{"compound": "monoclinic HfO2(001) on amorphous SiO2", "system": "O atom (bonded to 2 Si at 1.61 to 1.62 Å with an angle of 129°; 4.8 Å from the defect's centre; 6.1 Å into the amorphous SiO2 from the other interface) at interstitial H (charge -1; 5.2 Å into the amorphous SiO2 from the interface) in a stack", "method": "HSE06", "remark": "one small model of the interface", "IAO partial charge on O in the ground state [e]": -0.93}
{"compound": "SiO2 on Si(110)", "system": "O atom (bonded to 3 Si at 1.75 to 1.81 Å; 2.5 Å from the defect's centre; 0.4 Å into the Si from the interface) at interstitial H (charge +1; 0.1 Å into the amorphous SiO2 from the interface) in a stack", "method": "HSE06", "remark": "one small model of the interface", "IAO partial charge on O in the ground state [e]": -0.82}